According to HSE06 (relaxed in HSE06), O-site vacancy in the amorphous phase of In2O3 (15 sampled sites that can trap electrons, Fermi level at the conduction band minimum) (remark: a learned potential made the glass; not checked against measurements) has a share of sites most stable in charge state +2 of 93 % and a share of sites most stable in charge state 0 of 7 %. At the HSE06 (relaxed in HSE06) level, oxygen vacancy (V_O) in amorphous indium zinc oxide with In:Zn = 1:3 (26 sampled sites that can trap electrons, Fermi level at the conduction band minimum) (remark: a learned potential made the glass; not checked against measurements) shows a share of sites most stable in charge state +2 of 85 % and a share of sites most stable in charge state 0 of 15 %. According to HSE06 (relaxed in HSE06), oxygen vacancy (V_O) in amorphous indium zinc oxide with In:Zn = 1:1 (23 sampled sites that can trap electrons, Fermi level at the conduction band minimum) (remark: a learned potential made the glass; not checked against measurements) has a share of sites most stable in charge state +2 of 74 % and a share of sites most stable in charge state 0 of 26 %. At the r2SCAN meta-GGA level, a V_O+2H complex in a-InGaZnO (In:Ga:Zn = 1:3:2) (8 sampled sites that can trap electrons, Fermi level at the conduction band minimum) (remark: a learned potential made the glass; not checked against measurements) shows a share of sites most stable in charge state +2 of 100 %. At the r2SCAN meta-GGA level, a V_O+2H complex in a-InGaZnO (In:Ga:Zn = 1:1:4) (6 sampled sites that can trap electrons, Fermi level at the conduction band minimum) (remark: a learned potential made the glass; not checked against measurements) shows a share of sites most stable in charge state +2 of 100 %. At the HISS level, an O vacancy holding two H in amorphous InGaZnO4 of low density (5.53 g/cm³) (8 sampled sites that can trap electrons, Fermi level at the conduction band minimum) (remark: a learned potential made the glass; not checked against measurements) shows a share of sites most stable in charge state +2 of 50 % and a share of sites most stable in charge state 0 of 50 %. At the HSE06 (relaxed in HSE06) level, oxygen vacancy (V_O) in amorphous indium gallium oxide with In:Ga = 2:1 (26 sampled sites that can trap electrons, Fermi level at the conduction band minimum) (remark: a learned potential made the glass; not checked against measurements) shows a share of sites most stable in charge state +2 of 88 % and a share of sites most stable in charge state 0 of 12 %. At the HISS level, an O vacancy holding two H in amorphous In-Zn oxide (In:Zn = 5:1) (7 sampled sites that can trap electrons, Fermi level at the conduction band minimum) (remark: a learned potential made the glass; not checked against measurements) shows a share of sites most stable in charge state +2 of 100 %. At the HSE06 (relaxed in HSE06) level, a V_O+2H complex in a-InGaZnO (In:Ga:Zn = 1:4:1) (7 sampled sites that can trap electrons, Fermi level at the conduction band minimum) (remark: a learned potential made the glass; not checked against measurements) shows a share of sites most stable in charge state +2 of 57 % and a share of sites most stable in charge state 0 of 43 %. According to HSE06 hybrid DFT, O-vacancy defect in a-In-Ga-Zn-O of metal composition In:Ga:Zn = 4:2:3 (atomic) (23 sampled sites that can trap electrons, Fermi level at the conduction band minimum) (remark: a learned potential made the glass; not checked against measurements) has a share of sites most stable in charge state +2 of 70 % and a share of sites most stable in charge state 0 of 30 %.